DD-PBE0 on HSE06 geometries predicts that a Mn-for-Al substitution in AlN (charge +2, spin 1, about C3v symmetry, nucleus: Al with 4 N at 1.86 to 2.00 Å, 3.1 Å from the atom with the most spin, mean of 3 alike) (remark: the isotropic part lacks core polarization) has an isotropic component of the aluminum-27 hyperfine interaction of 7.34 MHz and a b(²⁷Al) = (A∥ − A_iso)/2 of 1.16 MHz.

r2SCAN on HSE06 geometries gives a defect pair of a C-for-Al substitution and a Zn-for-Al substitution in sapphire (Al2O3) (charge +1, spin 1/2, about C1 symmetry, nucleus: Al with 6 O at 1.83 to 1.99 Å, 1.83 Å from the atom with the most spin) (remark: the isotropic part lacks core polarization) an isotropic component of the aluminum-27 hyperfine interaction of -22.9 MHz and a b(²⁷Al) = (A∥ − A_iso)/2 of 0.94 MHz.